Q: What does DFT (r2SCAN) give for a neutral Al vacancy (site 1 of 4) in Ga4Al4As7Sb in Cm (32-atom cell, from the pure elements) (remark: doubtful)?
A: The formation energy is 4.09 eV.

Task: estimate the hybrid DFT (HSE06) result for a neutral Se monovacancy (V_Se) in tetragonal FSeY in P4/nmm, #129 (24-atom simulation cell, with respect to the elemental phases) (remark: doubtful: it includes the strain energy of another functional's geometry).
Answer: formation energy 4.39 eV

Q: What does DFT (PBEsol) give for a neutral In monovacancy (V_In) (12-fold site) in tetragonal CaIn7Ir2 in I4/mmm, #139 (30-atom simulation cell, with respect to the elemental phases)?
A: The formation energy is 1.23 eV.

Q: What does hybrid DFT (HSE06) give for a neutral Ta antisite on the Zr site (Ta_Zr) (site 1 of 2) in a sheet of Se8SnTaZr2 (36-atom simulation cell, with respect to the elemental phases) (remark: doubtful: it includes the strain energy of another functional's geometry)?
A: The formation energy is 1.83 eV.

Q: What does DFT (PBEsol) give for a neutral Ti monovacancy (V_Ti) in tetragonal N4NbTi4 in I4/m, #87 (36-atom simulation cell, with respect to the elemental phases)?
A: The formation energy is 4.10 eV.

Q: What does DFT (PBEsol) give for a neutral Ga-on-Te antisite (next to 6 Ga) in In2Ga2STe3 in R3m (32-atom cell, from the pure elements) (remark: doubtful)?
A: The formation energy is 0.78 eV.

Q: What does r2SCAN+D3(BJ) give for a neutral Mg-on-Zn antisite (14-fold site) in MgCu3Zn9 in P-1 (26-atom cell, from the pure elements)?
A: The formation energy is -0.07 eV.

Q: What does DFT-LDA give for a neutral Se-on-Te antisite in Ge4Se3Te in Pm (32-atom cell, from the pure elements) (remark: doubtful: it includes the strain energy of another functional's geometry)?
A: The formation energy is -0.30 eV.

Q: What does r2SCAN+SOC give for a neutral Al-on-Ca antisite in CaAuAl in Pnma (24-atom cell, from the pure elements) (remark: doubtful: it includes the strain energy of another functional's geometry)?
A: The formation energy is 1.72 eV.

Task: estimate the AM05 result for a neutral Zr monovacancy (V_Zr) (14-fold site) in cubic OZr4 in Pm-3m, #221 (O-rich limit, 40-atom supercell) (remark: doubtful: it includes the strain energy of another functional's geometry).
Answer: formation energy 1.25 eV

Task: estimate the r2SCAN+D3(BJ)+SOC result for a neutral Se monovacancy (V_Se) (site 1 of 6) in trigonal HfSSe3Sn in P3m1, #156 (36-atom simulation cell, with respect to the elemental phases) (remark: doubtful: it includes the strain energy of another functional's geometry).
Answer: formation energy 1.56 eV

Q: What does hybrid DFT (HSE06) give for a neutral As monovacancy (V_As) in rhombohedral As2BaHf in R-3m, #166 (28-atom simulation cell, with respect to the elemental phases) (remark: doubtful: it includes the strain energy of another functional's geometry)?
A: The formation energy is 3.16 eV.

Task: estimate the LAK result for a neutral Ge antisite on the Sn site (Ge_Sn) in tetragonal ordered Sn0.5Ge0.25Si0.25 in I-42d, #122 (32-atom simulation cell, with respect to the elemental phases) (remark: doubtful: it includes the strain energy of another functional's geometry).
Answer: formation energy -0.18 eV

Task: estimate the DFT (r2SCAN) result for a neutral H monovacancy (V_H) in rhombohedral AsCaHZn in R-3m, #166 (56-atom simulation cell, with respect to the elemental phases).
Answer: formation energy 1.08 eV

Task: estimate the DFT-LDA result for a neutral O vacancy (site 1 of 2) in MgZnO2 in C222 (24-atom cell, from the pure elements) (remark: doubtful: it includes the strain energy of another functional's geometry).
Answer: formation energy 5.14 eV

Q: What does DFT (PBEsol) give for a neutral Cd antisite on the Li site (Cd_Li) in tetragonal CdLiPSe4 in I-4, #82 (35-atom simulation cell, with respect to the elemental phases)?
A: The formation energy is 2.06 eV.